Relaxed structures from a DFT study of a Si dangling bond (backed by three Si) near the interface of Al2O3 on Si(001)

They can include metastable forms and reference structures, such as a clean host or a free molecule. Learned potentials proposed many of the starting structures, and made any amorphous part.

A reaction's end (Al54H6O94Si104), relaxed in r2SCAN:
258
Lattice="10.8885 0 0 0 10.8885 0 0.0498 0.3116 31.9149" pbc="T T T"
O 1.482 4.27 0.021
O 9.868 1.787 0.101
O 4.08 7.08 0.123
Si 0.247 5.299 0.513
Si 5.152 5.909 0.537
Si 6.033 10.452 0.495
Si 8.414 2.606 0.573
Si 2.587 3.21 0.681
Si 3.071 8.243 0.687
Si 7.773 8.797 0.66
Si 10.779 0.504 0.765
Si 6.896 1.357 1.844
Si 1.396 6.976 1.791
Si 6.841 6.99 1.838
Si 9.584 4.202 1.898
Si 9.529 9.743 1.905
Si 1.501 1.6 2.015
Si 4.132 4.347 1.983
Si 4.321 9.695 1.975
Si 5.542 2.853 3.158
Si 8.235 5.625 3.183
Si 0.061 8.335 3.173
Si 2.889 0.173 3.256
Si 0.032 2.891 3.343
Si 2.725 5.674 3.3
Si 8.221 0.157 3.365
Si 5.556 8.288 3.357
Si 6.88 4.238 4.548
Si 4.195 1.555 4.618
Si 9.588 6.987 4.576
Si 1.444 9.692 4.554
Si 9.587 1.524 4.691
Si 1.407 4.277 4.657
Si 4.124 6.976 4.664
Si 6.892 9.658 4.708
Si 5.509 5.579 5.947
Si 0.093 0.143 5.967
Si 5.516 0.173 6.006
Si 2.793 2.893 5.972
Si 8.214 2.912 5.987
Si 0.044 5.638 5.986
Si 8.262 8.305 6.018
Si 2.772 8.352 5.982
Si 1.433 1.516 7.335
Si 4.154 4.245 7.329
Si 9.58 4.265 7.347
Si 6.864 6.938 7.337
Si 1.421 6.987 7.349
Si 9.626 9.688 7.345
Si 6.875 1.538 7.364
Si 4.131 9.699 7.35
Si 2.771 0.155 8.714
Si 8.257 0.162 8.698
Si 0.052 2.876 8.69
Si 5.496 2.898 8.702
Si 2.797 5.607 8.686
Si 8.223 5.604 8.718
Si 0.072 8.342 8.716
Si 5.501 8.318 8.69
Si 4.137 1.524 10.04
Si 1.42 4.244 10.033
Si 6.884 9.68 10.041
Si 9.591 1.52 10.094
Si 6.865 4.241 10.073
Si 4.153 6.953 10.072
Si 9.583 6.995 10.055
Si 1.411 9.69 10.099
Si 5.536 0.187 11.367
Si 2.758 2.859 11.389
Si 8.191 2.866 11.445
Si 0.057 5.623 11.373
Si 5.549 5.62 11.446
Si 2.775 8.303 11.425
Si 8.224 8.33 11.442
Si 0.043 0.15 11.481
Si 4.174 4.185 12.698
Si 9.553 4.3 12.713
Si 4.196 9.696 12.676
Si 1.416 1.529 12.813
Si 6.843 1.49 12.842
Si 1.392 6.941 12.786
Si 6.915 6.973 12.858
Si 9.532 9.69 12.857
Si 2.83 5.525 14.012
Si 10.851 2.947 14.063
Si 5.536 8.426 14.105
Si 2.863 10.997 14.064
Si 5.457 2.866 14.171
Si 8.281 5.576 14.234
Si 10.884 8.28 14.171
Si 8.158 0.151 14.282
Si 4.155 6.978 15.264
Si 1.45 4.197 15.368
Si 1.443 9.679 15.371
Si 9.503 1.663 15.528
Si 6.833 4.199 15.543
Si 4.104 1.478 15.563
Si 9.602 6.947 15.691
Si 6.77 9.685 15.722
Si 0.466 0.61 16.416
Si 2.163 2.289 16.575
Si 5.688 5.906 16.65
Si 2.675 8.141 16.62
Si 0.521 5.808 16.76
Si 7.954 2.726 17.049
Si 7.973 8.1 17.032
Si 5.589 0.43 17.097
O 1.576 7.019 17.167
O 6.85 6.906 17.297
O 6.962 1.382 17.514
H 0.155 0.32 17.846
H 4.891 5.362 17.767
O 3.598 8.724 17.799
O 2.194 2.357 18.238
O 0.428 5.037 18.204
O 8.517 8.752 18.401
O 8.286 3.343 18.481
O 5.186 0.372 18.735
Al 1.058 3.625 19.248
Al 1.607 0.849 19.28
O 1.5 10.024 19.28
Al 7.016 0.882 19.411
Al 3.731 8.265 19.456
O 8.777 0.605 19.602
O 2.5 4.668 19.591
O 5.431 7.614 19.6
O 0.337 2.049 19.679
Al 1.163 6.046 19.749
O 5.418 4.69 19.824
O 7.917 5.609 19.856
Al 8.643 9.633 19.936
Al 6.255 6.152 20.031
O 2.249 7.47 20.002
Al 7.622 3.772 20.147
O 10.69 7.204 20.087
O 6.574 2.288 20.32
O 6.902 10.16 20.321
Al 4.431 0.204 20.421
Al 0.857 8.776 20.352
O 2.887 1.049 20.506
Al 9.826 1.599 20.626
Al 3.904 4.421 20.574
O 0.274 4.679 20.573
Al 9.122 6.623 20.695
O 4.279 9.396 20.706
O 10.171 9.624 20.803
Al 6.02 8.707 20.974
O 8.077 8.099 21.082
O 9.064 3.128 21.161
O 4.133 3.03 21.633
O 6.102 6.604 21.785
O 5.222 0.725 21.93
O 10.611 0.928 22.041
O 3.404 5.489 22.001
Al 2.804 1.909 22.054
Al 5.847 2.492 22.073
O 6.924 4.047 22.053
Al 10.439 4.435 22.145
O 1.379 9.202 22.112
O 9.083 5.685 22.226
O 1.517 3.119 22.366
Al 10.645 10.031 22.511
O 6.209 9.13 22.741
Al 4.651 6.451 22.756
O 7.367 1.662 22.911
Al 8.211 8.428 22.881
Al 6.665 10.925 22.908
Al 8.326 3.113 22.968
Al 2.173 4.64 22.98
O 0.719 5.603 23.063
Al 7.215 5.562 23.09
O 9.999 8.298 23.176
O 8.351 10.206 23.223
O 2.167 0.893 23.323
O 3.98 7.946 23.264
O 10.068 3.169 23.443
Al 2.433 8.764 23.409
Al 0.424 1.81 23.505
O 7.648 7.132 23.944
O 5.295 2.72 23.984
O 5.482 5.552 23.992
Al 10.911 6.995 23.952
O 10.74 10.81 24.244
O 7.954 4.345 24.303
Al 4.981 9.174 24.268
O 2.99 4.108 24.424
O 5.746 10.822 24.509
O 1.472 7.842 24.587
Al 4.744 4.192 24.725
O 3.225 9.776 24.687
Al 9.123 10.457 24.809
Al 2.152 0.441 25.073
Al 5.056 1.407 25.096
O 1.033 2.054 25.28
O 10.243 6.194 25.368
Al 8.868 5.083 25.577
Al 7.379 7.657 25.626
O 5.697 8.274 25.642
O 3.43 1.573 25.713
O 8.543 9.012 25.662
Al 2.291 3.166 25.863
O 8.491 0.55 26.163
Al 2.001 8.415 26.216
O 7.696 6.088 26.437
O 1.459 10.198 26.408
O 4.469 4.322 26.506
O 1.831 4.929 26.512
O 5.83 1.984 26.591
O 9.871 4.25 26.787
O 3.466 7.414 26.782
Al 0.273 5.743 26.925
Al 3.359 5.675 27.091
Al 7.333 1.372 27.153
O 0.811 7.523 27.232
Al 8.213 9.747 27.302
Al 5.176 8.09 27.415
Al 4.683 2.841 27.709
O 7.246 8.291 27.673
Al 0.41 10.852 27.68
O 2.692 2.892 27.763
Al 9.702 2.975 27.931
O 9.923 9.719 27.901
O 7.978 2.64 28.128
O 10.693 1.551 28.16
Al 7.605 6.58 28.164
O 5.651 6.53 28.278
O 7.077 10.912 28.266
O 4.692 9.43 28.354
O 9.437 6.858 28.504
Al 10.608 8.136 28.494
O 0.513 5.192 28.687
O 4.36 1.333 28.802
O 3.308 5.232 28.879
O 1.743 10.888 28.929
Al 2.615 1.518 28.96
O 5.62 3.737 28.966
Al 1.876 4.146 28.974
Al 5.414 10.759 29.131
O 7.95 5.22 29.29
Al 5.013 5.363 29.425
H 8.275 0.552 29.509
Al 7.324 3.613 29.525
O 9.855 3.465 29.641
Al 9.802 5.371 29.606
O 1.542 2.624 29.919
O 0.368 8.655 29.964
O 9.045 0.619 30.113
Al 10.673 1.941 30.166
H 9.332 10.595 30.262
Al 1.375 9.926 30.4
O 5.747 10.93 30.833
O 5.549 5.531 31.04
O 0.474 0.426 31.138
O 7.598 3.145 31.156
O 10.292 5.98 31.152
H 8.246 8.736 31.185
O 2.68 9.525 31.396
H 3.428 2.895 31.499

A reaction's end (Al54H6O94Si104), relaxed in r2SCAN:
258
Lattice="10.8885 0 0 0 10.8885 0 0.0498 0.3116 31.9149" pbc="T T T"
O 1.475 4.226 0.049
O 4.001 7.109 0.11
Si 8.362 2.582 0.54
Si 0.27 5.292 0.515
Si 5.061 5.933 0.546
Si 5.97 10.449 0.52
Si 7.678 8.767 0.628
Si 10.682 0.433 0.674
Si 2.57 3.163 0.715
Si 3.02 8.271 0.73
Si 6.846 1.358 1.839
Si 1.373 6.965 1.819
Si 9.557 4.179 1.855
Si 6.762 6.987 1.86
Si 9.473 9.68 1.857
Si 1.408 1.544 1.964
Si 4.088 4.342 1.998
Si 4.282 9.697 2.017
Si 5.506 2.852 3.164
Si 8.185 5.596 3.158
Si 0.012 8.316 3.173
Si 8.188 0.132 3.329
Si 2.814 0.163 3.25
Si 10.878 2.868 3.315
Si 2.695 5.666 3.323
Si 5.521 8.293 3.39
Si 4.14 1.547 4.604
Si 6.849 4.224 4.553
Si 1.365 4.253 4.647
Si 9.537 6.96 4.562
Si 1.395 9.673 4.558
Si 9.548 1.503 4.669
Si 4.091 6.968 4.682
Si 6.868 9.658 4.715
Si 0.052 0.133 5.963
Si 5.476 0.17 5.997
Si 2.756 2.884 5.972
Si 8.182 2.889 5.98
Si 5.481 5.569 5.954
Si 10.892 5.619 5.975
Si 2.73 8.341 5.989
Si 8.231 8.29 6.016
Si 1.399 1.504 7.332
Si 4.121 4.234 7.328
Si 9.547 4.246 7.342
Si 6.835 6.929 7.341
Si 1.382 6.969 7.346
Si 4.099 9.689 7.347
Si 9.594 9.674 7.344
Si 6.837 1.527 7.361
Si 2.742 0.146 8.712
Si 8.223 0.149 8.694
Si 0.022 2.865 8.688
Si 5.466 2.891 8.703
Si 2.765 5.597 8.685
Si 8.196 5.592 8.716
Si 0.042 8.33 8.716
Si 5.471 8.311 8.69
Si 4.11 1.514 10.039
Si 1.393 4.233 10.033
Si 6.856 9.67 10.042
Si 9.561 1.508 10.09
Si 6.838 4.232 10.073
Si 4.124 6.943 10.07
Si 9.556 6.984 10.055
Si 1.385 9.678 10.097
Si 5.511 0.179 11.368
Si 2.734 2.85 11.389
Si 8.167 2.857 11.444
Si 0.034 5.615 11.373
Si 5.525 5.614 11.446
Si 2.751 8.295 11.425
Si 8.2 8.321 11.442
Si 0.019 0.141 11.479
Si 4.152 4.177 12.697
Si 9.53 4.291 12.714
Si 4.173 9.687 12.677
Si 1.395 1.52 12.812
Si 6.821 1.482 12.842
Si 1.371 6.933 12.787
Si 6.894 6.966 12.859
Si 9.511 9.68 12.857
Si 2.812 5.518 14.012
Si 10.834 2.941 14.063
Si 5.518 8.422 14.107
Si 2.844 10.989 14.065
Si 5.438 2.86 14.171
Si 8.262 5.57 14.235
Si 10.866 8.274 14.174
Si 8.14 0.145 14.283
Si 4.138 6.972 15.263
Si 1.434 4.189 15.37
Si 1.425 9.674 15.376
Si 9.489 1.657 15.527
Si 6.814 4.192 15.542
Si 4.091 1.468 15.564
Si 9.588 6.938 15.694
Si 6.756 9.678 15.725
Si 0.449 0.604 16.424
Si 2.152 2.281 16.576
Si 5.673 5.901 16.65
Si 2.663 8.138 16.621
Si 0.511 5.802 16.764
Si 7.944 2.726 17.047
Si 7.962 8.093 17.036
Si 5.582 0.426 17.101
O 1.565 7.015 17.172
O 6.84 6.896 17.301
O 6.956 1.38 17.516
H 4.873 5.362 17.767
O 3.595 8.721 17.794
H 0.138 0.316 17.852
O 2.201 2.352 18.239
O 0.429 5.032 18.209
O 8.51 8.748 18.403
O 8.279 3.349 18.476
O 5.185 0.369 18.74
Al 1.072 3.625 19.249
Al 1.617 0.851 19.287
O 1.512 10.026 19.276
Al 7.021 0.884 19.412
Al 3.741 8.27 19.452
O 8.783 0.61 19.603
O 2.517 4.671 19.581
O 5.444 7.625 19.587
O 0.346 2.052 19.68
Al 1.175 6.048 19.747
O 5.441 4.695 19.821
O 7.933 5.62 19.855
Al 8.65 9.637 19.936
Al 6.271 6.164 20.015
O 2.261 7.473 20.001
Al 7.625 3.782 20.145
O 10.703 7.207 20.088
O 6.582 2.292 20.32
O 6.909 10.165 20.325
Al 4.439 0.2 20.427
Al 0.869 8.78 20.351
O 2.896 1.047 20.514
Al 9.833 1.604 20.627
Al 3.921 4.426 20.565
O 0.3 4.678 20.58
Al 9.133 6.635 20.699
O 4.289 9.392 20.712
O 10.182 9.63 20.8
Al 6.033 8.703 20.979
O 8.093 8.111 21.087
O 9.075 3.137 21.158
O 4.146 3.037 21.627
O 6.114 6.63 21.77
O 5.23 0.73 21.934
O 10.623 0.933 22.041
O 3.42 5.498 21.991
Al 2.826 1.907 22.062
Al 5.859 2.498 22.067
O 6.936 4.059 22.051
Al 10.448 4.439 22.144
O 1.393 9.214 22.107
O 9.096 5.693 22.228
O 1.536 3.112 22.375
Al 10.658 10.036 22.511
Al 4.664 6.468 22.742
O 6.23 9.137 22.744
O 7.379 1.668 22.904
Al 8.222 8.445 22.888
Al 6.68 10.93 22.912
Al 8.337 3.119 22.968
Al 2.188 4.645 22.966
O 0.734 5.605 23.055
Al 7.236 5.576 23.093
O 10.012 8.305 23.174
O 2.191 0.89 23.335
O 3.996 7.963 23.263
O 8.366 10.217 23.252
O 10.081 3.171 23.442
Al 2.443 8.773 23.406
Al 0.44 1.811 23.507
Al 10.92 6.993 23.945
O 5.311 2.728 23.971
O 5.501 5.571 23.975
O 7.668 7.147 23.952
O 10.768 10.819 24.243
O 7.962 4.349 24.305
Al 4.998 9.176 24.279
O 3.013 4.122 24.412
O 5.752 10.827 24.508
O 1.48 7.844 24.57
Al 4.77 4.206 24.702
O 3.22 9.758 24.725
Al 9.155 10.475 24.834
Al 2.162 0.447 25.089
Al 5.09 1.422 25.095
O 1.054 2.061 25.292
O 10.258 6.162 25.351
Al 8.879 5.064 25.59
Al 7.418 7.675 25.642
O 5.731 8.289 25.647
O 3.461 1.579 25.705
O 8.582 9.034 25.694
Al 2.327 3.169 25.844
O 8.564 0.586 26.193
Al 2.023 8.443 26.193
O 7.728 6.098 26.444
O 1.455 10.225 26.436
O 4.509 4.347 26.48
O 1.863 4.922 26.517
O 5.888 2.01 26.574
O 9.884 4.219 26.798
O 3.493 7.438 26.754
Al 0.295 5.749 26.901
Al 3.396 5.704 27.05
Al 7.369 1.364 27.184
O 0.823 7.521 27.173
Al 5.202 8.111 27.416
Al 8.255 9.756 27.351
O 2.747 2.902 27.736
Al 4.739 2.876 27.677
O 7.275 8.298 27.683
Al 0.43 10.86 27.744
Al 9.696 2.982 27.988
O 9.958 9.723 27.959
O 7.985 2.643 28.17
Al 7.641 6.597 28.174
O 7.072 10.884 28.234
O 10.637 1.522 28.33
O 5.68 6.556 28.278
O 4.693 9.436 28.364
O 9.475 6.868 28.495
Al 10.665 8.13 28.48
O 0.539 5.206 28.656
O 4.444 1.367 28.79
O 3.332 5.283 28.835
Al 1.929 4.192 28.886
O 1.817 10.947 28.934
Al 2.712 1.55 28.95
O 5.619 3.786 28.951
Al 5.452 10.765 29.11
O 7.989 5.215 29.268
Al 5.013 5.408 29.417
Al 7.304 3.634 29.514
Al 9.846 5.408 29.599
O 9.92 3.513 29.682
O 1.661 2.693 29.903
O 0.621 8.573 29.863
Al 10.861 2.073 30.179
H 7.533 9.303 30.363
Al 1.413 9.948 30.375
O 5.755 10.859 30.831
O 8.051 8.728 30.939
O 0.39 0.429 31.025
O 7.534 3.157 31.14
O 5.484 5.555 31.052
O 10.404 6.028 31.117
O 2.617 9.65 31.525
H 3.443 2.843 31.56
H 7.673 5.791 31.646
H 8.311 6.111 31.848
O 9.777 1.981 31.88

A reaction's end (Al54H6O94Si104), relaxed in r2SCAN:
258
Lattice="10.8885 0 0 0 10.8885 0 0.0498 0.3116 31.9149" pbc="T T T"
O 1.429 4.267 0.038
O 4.012 7.101 0.122
Si 8.366 2.593 0.548
Si 0.203 5.309 0.51
Si 5.09 5.941 0.541
Si 6.013 10.454 0.498
Si 10.697 0.464 0.696
Si 2.55 3.218 0.679
Si 3.025 8.275 0.72
Si 7.798 8.865 0.769
Si 1.357 6.986 1.797
Si 6.823 7 1.831
Si 6.865 1.367 1.853
Si 9.557 4.18 1.88
Si 1.439 1.576 1.955
Si 4.098 4.356 1.977
Si 4.312 9.698 1.993
Si 9.531 9.78 2.006
Si 2.851 0.182 3.233
Si 5.517 2.869 3.157
Si 8.21 5.614 3.168
Si 0.055 8.337 3.214
Si 0.013 2.883 3.324
Si 2.704 5.694 3.299
Si 8.201 0.21 3.405
Si 5.553 8.299 3.368
Si 4.159 1.565 4.604
Si 6.858 4.247 4.552
Si 1.39 4.276 4.641
Si 9.56 6.98 4.577
Si 1.439 9.704 4.57
Si 9.577 1.557 4.718
Si 4.112 6.986 4.666
Si 6.883 9.672 4.72
Si 0.079 0.154 5.975
Si 5.49 0.186 6
Si 2.773 2.902 5.97
Si 8.197 2.936 6.003
Si 0.028 5.636 5.98
Si 5.492 5.589 5.952
Si 8.248 8.309 6.024
Si 2.766 8.364 5.991
Si 1.419 1.526 7.341
Si 4.137 4.251 7.328
Si 6.848 6.947 7.343
Si 1.408 6.991 7.344
Si 9.614 9.692 7.348
Si 6.856 1.546 7.361
Si 9.567 4.28 7.359
Si 4.121 9.71 7.358
Si 2.759 0.165 8.719
Si 8.241 0.168 8.695
Si 0.038 2.885 8.695
Si 5.482 2.906 8.703
Si 2.782 5.614 8.685
Si 8.211 5.619 8.726
Si 0.063 8.347 8.716
Si 5.49 8.329 8.696
Si 4.127 1.532 10.044
Si 1.409 4.252 10.037
Si 6.875 9.688 10.046
Si 9.577 1.525 10.093
Si 6.854 4.247 10.074
Si 4.141 6.959 10.072
Si 9.573 7.006 10.06
Si 1.401 9.695 10.1
Si 5.526 0.195 11.37
Si 2.749 2.866 11.392
Si 8.181 2.872 11.446
Si 0.047 5.631 11.376
Si 5.539 5.627 11.447
Si 2.765 8.309 11.427
Si 8.217 8.34 11.447
Si 0.033 0.155 11.481
Si 4.167 4.191 12.7
Si 9.544 4.305 12.714
Si 4.188 9.701 12.678
Si 1.408 1.534 12.813
Si 6.835 1.496 12.844
Si 1.385 6.947 12.788
Si 6.908 6.979 12.859
Si 9.526 9.696 12.861
Si 2.823 5.529 14.013
Si 10.845 2.952 14.062
Si 5.53 8.432 14.107
Si 2.856 11.002 14.065
Si 5.451 2.872 14.173
Si 8.273 5.58 14.235
Si 10.88 8.286 14.175
Si 8.152 0.157 14.284
Si 4.15 6.982 15.263
Si 1.446 4.199 15.369
Si 1.439 9.684 15.375
Si 9.499 1.669 15.526
Si 6.828 4.202 15.546
Si 4.101 1.48 15.563
Si 9.599 6.947 15.69
Si 6.767 9.689 15.723
Si 0.458 0.613 16.418
Si 2.16 2.289 16.576
Si 2.674 8.145 16.622
Si 5.682 5.91 16.651
Si 0.52 5.81 16.763
Si 7.972 8.102 17.029
Si 5.59 0.436 17.098
Si 7.955 2.732 17.051
O 1.572 7.024 17.161
O 6.849 6.908 17.29
O 6.964 1.387 17.512
H 0.141 0.322 17.844
H 4.884 5.369 17.769
O 3.606 8.718 17.797
O 2.198 2.353 18.238
O 0.434 5.036 18.203
O 8.521 8.752 18.395
O 8.295 3.347 18.48
O 5.188 0.377 18.733
Al 1.062 3.622 19.25
Al 1.612 0.845 19.282
O 1.502 10.021 19.263
Al 7.023 0.882 19.412
Al 3.744 8.255 19.454
O 8.783 0.606 19.599
O 2.505 4.664 19.591
O 5.444 7.605 19.596
O 0.343 2.045 19.677
O 5.425 4.689 19.822
Al 1.168 6.041 19.756
O 7.93 5.607 19.863
Al 8.648 9.63 19.933
Al 6.266 6.145 20.04
O 2.257 7.466 19.994
O 10.698 7.2 20.09
Al 7.641 3.772 20.155
O 6.589 2.291 20.319
Al 0.863 8.775 20.343
O 6.909 10.156 20.308
Al 4.437 11.086 20.42
O 2.891 1.039 20.506
Al 9.832 1.594 20.627
Al 3.911 4.416 20.572
O 0.278 4.672 20.571
Al 9.131 6.624 20.71
O 4.292 9.39 20.697
O 10.178 9.623 20.79
Al 6.035 8.7 20.968
O 8.084 8.1 21.086
O 9.078 3.126 21.166
O 4.142 3.022 21.624
O 6.115 6.605 21.788
O 5.24 0.719 21.921
O 10.619 0.919 22.037
O 3.414 5.482 22
Al 2.811 1.904 22.052
Al 5.858 2.49 22.068
O 6.937 4.047 22.061
Al 10.446 4.419 22.145
O 1.382 9.204 22.096
O 9.095 5.679 22.238
O 1.527 3.115 22.365
Al 10.645 10.02 22.503
O 6.228 9.125 22.732
Al 4.66 6.451 22.751
O 7.376 1.659 22.912
Al 8.207 8.425 22.898
Al 6.682 10.919 22.905
Al 8.333 3.11 22.986
Al 2.18 4.637 22.976
O 0.726 5.594 23.053
Al 7.229 5.562 23.112
O 3.978 7.952 23.23
O 10.001 8.286 23.163
O 8.369 10.206 23.23
O 2.177 0.891 23.323
O 10.078 3.154 23.447
Al 2.424 8.748 23.395
Al 0.432 1.792 23.508
Al 10.894 6.97 23.945
O 5.297 2.715 23.965
O 5.487 5.552 23.988
O 7.662 7.127 23.969
Al 4.979 9.165 24.247
O 10.769 10.803 24.235
O 7.958 4.336 24.323
O 2.993 4.12 24.432
O 5.747 10.809 24.493
O 1.459 7.826 24.563
Al 4.757 4.186 24.71
O 3.204 9.751 24.691
Al 9.153 10.457 24.818
Al 2.152 0.422 25.073
Al 5.083 1.401 25.081
O 1.047 2.038 25.295
O 10.259 6.131 25.361
Al 8.854 5.059 25.627
O 5.684 8.252 25.592
O 3.455 1.549 25.686
Al 7.393 7.656 25.671
O 8.593 9.011 25.66
Al 2.332 3.133 25.85
O 8.557 0.564 26.176
Al 1.995 8.414 26.187
O 1.446 10.198 26.427
O 4.498 4.298 26.489
O 7.724 6.086 26.493
O 5.88 1.98 26.564
O 1.871 4.874 26.598
O 3.455 7.419 26.731
O 9.882 4.191 26.807
Al 0.29 5.721 26.91
Al 3.438 5.691 27.079
Al 7.355 1.322 27.17
O 0.807 7.498 27.184
Al 8.237 9.728 27.313
Al 5.173 8.093 27.367
O 7.208 8.281 27.542
O 2.748 2.838 27.725
Al 4.73 2.82 27.679
Al 0.41 10.837 27.724
O 9.94 9.697 27.947
Al 9.67 2.95 27.988
O 7.969 2.58 28.18
O 5.566 6.488 28.187
O 7.062 10.841 28.211
O 10.624 1.494 28.319
Al 7.591 6.643 28.264
O 4.676 9.394 28.36
O 9.443 6.882 28.541
Al 10.653 8.111 28.482
O 0.508 5.205 28.681
O 4.44 1.309 28.783
Al 1.897 4.157 28.807
Al 2.71 1.502 28.948
O 3.304 5.236 28.858
O 1.785 10.911 28.936
O 5.593 3.733 28.978
Al 5.468 10.702 29.114
O 7.995 5.126 29.206
Al 4.984 5.359 29.39
Al 7.292 3.58 29.509
Al 9.806 5.371 29.586
O 9.915 3.473 29.681
O 1.654 2.669 29.88
O 0.542 8.561 29.91
O 7.2 7.493 30.017
Al 10.864 2.047 30.16
Al 1.382 9.927 30.38
H 7.978 7.763 30.53
H 6.718 6.836 30.565
O 5.741 10.889 30.837
O 0.376 0.417 31.046
O 5.558 5.644 31.002
O 7.526 3.172 31.16
O 10.236 5.996 31.157
H 8.529 8.962 31.371
H 3.42 2.919 31.513
O 2.619 9.632 31.498
O 9.778 1.992 31.9
